## rutile SnO2 [P42/mnm], Al on Sn's site next to Al on Sn's site, charge 0, spin 1, about C1 symmetry, nucleus: Sn with 6 O at 2.05 to 2.21 Å, 2.21 Å from the atom with the most spin
PBEsol on HSE06 geometries results
remark: not a gapped ground state in this method; the isotropic part lacks core polarization
a$_{iso}$(¹¹⁹Sn): 113 MHz
anisotropic part (A∥ − a)/2 of the ¹¹⁹Sn hyperfine interaction: 3.31 MHz